Calculated properties

## OsAl (Pm-3m)
RPBE on rescaled r2SCAN geometries results
remark: not checked against measurements
area-normalized bulk ballistic conductance G_bal/A along [100] at 300 K: 1.23 ×10¹⁵ S/m²